{"compound": "α-cristobalite SiO2(101) surface with 4.9 single silanol groups/nm²", "system": "reaction B-O-H* + Sn(NMe2)4 → B-O-Sn(NMe2)3* + HNMe2 (next cycle's ligand exchange; following O-H* + BCl3 → O-BCl2* + HCl and then O-BCl2* + H2O → O-BCl(OH)* + HCl and then O-BCl(OH)* + H2O → O-B(OH)2* + HCl; the grafted B is bonded to one O of the surface), cell area 1.63 nm²", "method": "transition-state theory on HSE06-D3(BJ)//r²SCAN+rVV10", "remark": "r2SCAN+rVV10 missed its lab check on barriers; a lower path may exist; the products lie above the transition state", "base-10 logarithm of the forward reaction rate constant (s⁻¹) from the adsorbed complex at 100 °C": 7.6, "base-10 logarithm of the forward reaction rate constant (s⁻¹) from the adsorbed complex at 200 °C": 8.5, "base-10 logarithm of the forward reaction rate constant (s⁻¹) from the adsorbed complex at 300 °C": 9.2, "base-10 logarithm of the forward reaction rate constant (s⁻¹) from the adsorbed complex at 400 °C": 9.6}
{"compound": "HfO2:(Sr,Mo) in the polar Pca2₁ phase, on 3.12% and 3.12% of cation sites respectively", "system": "stress-free, one SQS (Hf30SrMoO64), homogeneous switching, polar layers become spacers and spacers become polar", "method": "HSE06 on r²SCAN+rVV10 geometries", "remark": "not checked against measurements; may be too low, as this method's own top may lie elsewhere; another path to the same state is lower", "transition-state energy for polarization switching, relative to the initial polar state [meV per formula unit]": 27.3}
{"compound": "the reaction I2* → 2 I* on Al-terminated Ni2Al3(10-11)", "method": "harmonic transition-state theory on RPBE//rev-vdW-DF2", "remark": "no saddle, as the path falls straight to the products; a reactant or product has no intact minimum", "log10(k_rev/s⁻¹) at 300 °C, per site at unit coverages": -10.6}
{"compound": "reaction Ti(N(CH3)2)3(Cp)* → Ti(cyclo[CCHCHCHCH])(N(CH3)2)3* + H* on Si-terminated C54-TiSi2(111)", "method": "rev-vdW-DF2", "C–H distance in the transition state, breaking bond [Å]": 1.56, "magnitude of the imaginary frequency at the transition state in the rigid-slab approximation [cm⁻¹]": 898, "q_ads(TS), net Bader charge [e]": -0.77, "zero-point energy correction to the forward activation energy [eV]": -0.16}
{"compound": "CoAl", "space_group": "Pm-3m, No. 221", "system": "tensile loading in the [100] direction, uniaxial stress state", "method": "DFT-r2SCAN", "remark": "run without spin, though a magnetic state lies lower at the highest stress", "volume strain ε_V in tension at ε = 15% [%]": 5.5, "volume strain ε_V in tension at ε = 17.5% [%]": 6.1, "volume strain ε_V in tension at ε = 20% [%]": 6.7, "volume strain ε_V in tension at ε = 22.5% [%]": 7.3, "volume strain ε_V in tension at ε = 25% [%]": 8.0}
{"compound": "fluorine-terminated anatase TiO2(101) (5.2 terminal F/nm², 5.2 bridging F/nm²)", "system": "O atom (bonded to H and C, and to Ti of the surface; donating an H bond to F) of intact adsorbed EtOH, surface coverage 0.86 nm⁻²", "method": "HSE06 ΔSCF on r²SCAN+rVV10 geometries", "remark": "not checked against measurements", "O 1s core-electron binding-energy shift with respect to O bonded to H and C in gaseous C2H5OH [eV]": 0.97}
{"compound": "rutile GeO2", "space_group": "P42/mnm", "system": "Hg on Ge's site, charge -1, spin 1/2, about D2h symmetry, nucleus: Ge with 6 O at 1.85 to 1.90 Å, 3.45 Å from the atom with the most spin, mean of 4 alike", "method": "DFT-HSE06", "remark": "the isotropic part lacks core polarization", "⁷³Ge A-tensor principal component with the smallest absolute value [MHz]": 1.66, "intermediate-magnitude principal value of the ⁷³Ge hyperfine tensor [MHz]": 2.06, "⁷³Ge A-tensor eigenvalue of largest magnitude [MHz]": 2.14}
{"compound": "amorphous Ga-Zn-O with Ga:Zn = 2:1", "system": "O atom (bonded to 2 Ga and 1 Zn; to 2 Ga and 2 Zn without the defect; 3.10 Å from the defect) at interstitial H (charge -1; as H on metal; nearest metals Zn at 1.7 Å, Ga at 1.7 Å, Ga at 3.2 Å, Ga at 3.3 Å and Ga at 3.4 Å)", "method": "DFT-r2SCAN", "remark": "such values missed their lab check; a learned potential made the glass; usually not the lowest form at this charge; includes a lasting rearrangement of the glass", "¹⁷O quadrupolar coupling constant C_Q [MHz]": 4.73, "quadrupolar asymmetry": 0.59}
{"compound": "corundum (Al2O3)", "system": "Ca–Ge defect pair (Ca_Al–Ge_Al), charge +2, spin 1, about C1 symmetry, nucleus: O with 3 Al at 1.86 to 1.93 Å and 1 Ca at 2.14 Å, 2.14 Å from the atom with the most spin", "method": "PBEsol on HSE06 geometries", "isotropic part of the ¹⁷O hyperfine tensor [MHz]": -21.9, "electron–nuclear dipolar coupling constant T for ¹⁷O (A∥ = A_iso + 2T) [MHz]": -27.8, "eQV_zz/h at the ¹⁷O nucleus [MHz]": -4.52, "net spin within the atom's Voronoi cell [electrons]": 0.344}
{"compound": "an extra Nb atom in amorphous Si3N4", "system": "Fermi level at mid-gap", "method": "PBEsol on r²SCAN geometries", "remark": "not checked against measurements; a learned potential made the glass; the guest binds to a flaw of the glass in some cells; this method may prefer other sites", "thermodynamically stable charge state [e]": 1}
{"compound": "NiSi2", "space_group": "Fm-3m, No. 225", "system": "Sn-on-Ni substitution (Sn_Ni), rich limits from the elemental reference phases or the onset of spontaneous vacancy formation, neglecting secondary compound phases", "method": "PBEsol on r²SCAN geometries", "remark": "not checked against measurements", "heat of solution of bulk tin at the Ni-rich limit [eV]": 5.32, "heat of solution of bulk tin at the Si-rich limit [eV]": 3.96}
{"compound": "4H-SiC", "space_group": "P63mc", "system": "Ag on Si's site, 4H polytype, charge +1, spin 1, on the hexagonal site of Si, about C1 symmetry, nucleus: C with 3 Si at 1.85 to 1.89 Å and 1 Ag at 2.12 Å, 3.51 Å from the atom with the most spin", "method": "DD-PBE0 on HSE06 geometries", "isotropic ¹³C hyperfine coupling constant [MHz]": 10.9, "¹³C anisotropic hyperfine parameter b (A∥ = a + 2b) [MHz]": 11.6, "net spin within the atom's Voronoi cell [electrons]": 0.249}
{"compound": "WSi2", "space_group": "I4/mmm", "system": "He trapped at a vacancy of Si, He next to 9 Si and 5 W, including the vacancy's formation, He taken from He gas, removed Si referred to the pure element", "method": "r²SCAN+rVV10 on rescaled r²SCAN geometries", "remark": "not checked against measurements; vacancy energies converge slowly with the cell's size in this crystal", "energy of solution ΔE_sol (ZPE not included) [eV]": 4.03, "solution energy E_sol with r²SCAN ZPE [eV]": 4.14}
{"compound": "Si0.5Ge0.5(100)-p(2×2) (clean, asymmetric-dimer model)", "system": "C atom (bonded to 2 H, C and Zn; one of 2 alike) of intact adsorbed ZnEt2, surface coverage 0.82 nm⁻²", "method": "r²SCAN ΔSCF on r²SCAN+rVV10 geometries", "remark": "not checked against measurements; one random arrangement of the alloy; at best metastable, as a reacted form is lower", "C 1s binding energy shift referenced to C bonded to 2 H, C and Zn in gaseous diethylzinc [eV]": -1.62, "ΔE_IS(C 1s) relative to C bonded to 2 H, C and Zn in ZnEt2 gas [eV]": 0.22, "final-state (screening) part of the C 1s shift (relative to C bonded to 2 H, C and Zn in gaseous ZnEt2) [eV]": -1.84}
{"compound": "wurtzite GaN", "system": "Be–F defect pair (Be_Ga–F_i), charge -1, spin 1/2, about Cs symmetry, nucleus: N with 4 Ga at 1.92 to 1.97 Å, 2.75 Å from the atom with the most spin, mean of 2 alike", "method": "DD-PBE0 on HSE06 geometries", "a_iso(¹⁴N) [MHz]": 2.75, "dipolar hyperfine coupling T of ¹⁴N (A∥ = A_iso + 2T) [MHz]": 1.21, "¹⁴N nuclear quadrupole coupling constant [MHz]": -0.67, "net spin within the atom's Voronoi cell [electrons]": 0.017}
{"compound": "amorphous Ga-Zn-O with Ga:Zn = 1:1", "system": "O atom (bonded to 2 Ga and 1 Zn; 2.50 Å from the defect) at an O vacancy holding one H (charge -1; as H on metal; the missing O was bonded to 1 Ga and 3 Zn; nearest metals Zn at 1.7 Å, Ga at 1.7 Å, Zn at 1.8 Å, Zn at 2.1 Å and Zn at 3.7 Å)", "method": "DFT-r2SCAN", "remark": "not checked against measurements; a learned potential made the glass; it may ionize in a larger cell; metals trap two of the electrons; without the cell's charged background, about 0.2 eV higher per unit of positive charge; with the core hole its sign may differ", "O 1s binding energy shift in the initial-state approximation, relative to the O mean in the pristine film [eV]": -0.48, "defect-induced initial-state shift in the O 1s binding energy of the same atom [eV]": 0.03}
{"compound": "amorphous In-Ga-Zn-O (In:Ga:Zn = 2:3:1)", "system": "O atom (bonded to 1 In, 1 Ga and 1 Zn; 3.68 Å from the defect) at interstitial H (charge +1; as a hydroxyl; nearest metals Ga at 2.5 Å, In at 2.7 Å, In at 2.9 Å, Zn at 3.1 Å and Ga at 3.1 Å)", "method": "DFT-r2SCAN", "remark": "such values missed their lab check; a learned potential made the glass", "¹⁷O quadrupolar coupling constant C_Q [MHz]": 4.81, "quadrupolar asymmetry": 0.44}
{"compound": "Al3Sc (scandium trialuminide)", "space_group": "Pm-3m", "system": "Bi replacing Al, chemical potentials bounded by the elemental phases or spontaneous vacancy formation, competing compounds not considered", "method": "RPBE on r²SCAN geometries", "remark": "not checked against measurements", "heat of solution of bulk bismuth at the Al-rich limit [eV]": 1.71, "heat of solution of bulk bismuth at the Sc-rich limit [eV]": 1.12}
{"compound": "a single Mn adatom on Cu(100)", "system": "unreacted with the surface", "method": "RPBE", "remark": "the same calculation in r2SCAN+rVV10 missed its lab check", "−E_ads, relative to the free atom (positive for stable adsorption) [eV]": 2.15}
{"compound": "Ta", "space_group": "Im-3m, No. 229", "system": "Al_Ta at the 1/2⟨111⟩ edge dislocation, slip vector 1/2⟨111⟩ on (110), line sense along ⟨112⟩, one defect per 8.0 Å of dislocation length", "method": "r²SCAN on PBEsol geometries", "remark": "this method missed its lab check", "E_b to the dislocation, positive if attractive [eV]": 0.47}
{"compound": "bixbyite In2O3", "space_group": "Ia-3, No. 206", "system": "Cd-on-In substitution (Cd_In), In site type: 6 × O at mean 2.19 Å, spin polarization 1 μB at q = 0 and 0 μB at q = -1", "method": "DFT-r2SCAN", "remark": "this method missed its lab check", "trap level E_t − E_v (0/1-) [eV]": 0.57, "trap depth E_c − E_t (0/1-) [eV]": 1.10}
{"compound": "cubic BN", "system": "C–O defect pair (C_N–O_N), charge +1, spin 1/2, about C1 symmetry, nucleus: N with 4 B at 1.56 to 1.59 Å, 2.51 Å from the atom with the most spin", "method": "DFT-HSE06", "integrated p spin density inside the atomic PAW sphere [electrons]": 0.039}
{"compound": "monoclinic HfO2", "system": "La–Y defect pair (La_Hf–Y_Hf), charge -1, spin 1/2, about C1 symmetry, nucleus: Hf with 7 O at 2.04 to 2.22 Å, 3.0 Å from the atom with the most spin", "method": "DFT-HSE06", "remark": "this charge is never the stable one; the isotropic part lacks core polarization", "A_iso(¹⁷⁷Hf) [MHz]": -6.62, "axial part (A∥ − A_iso)/2 of the ¹⁷⁷Hf hyperfine tensor [MHz]": -0.35}
{"compound": "outward diffusion of H at the Rh(100) surface", "system": "the most weakly bound atom of an adsorbed layer of 10.4 H atoms/nm² (6 per cell), with the others left on the surface, from its most stable site 2.15 to 4.3 Å deep to that up to 2.15 Å deep, no tunneling", "method": "BEEF-vdW + harmonic transition-state theory on rescaled rev-vdW-DF2 geometries and vibrations", "remark": "not checked against measurements; the saddle leads to a state with another adatom moved", "common logarithm of the first-order rate constant (s⁻¹) at 200 °C": 7.7, "common logarithm of the first-order rate constant (s⁻¹) at 300 °C": 8.6, "common logarithm of the first-order rate constant (s⁻¹) at 400 °C": 9.2}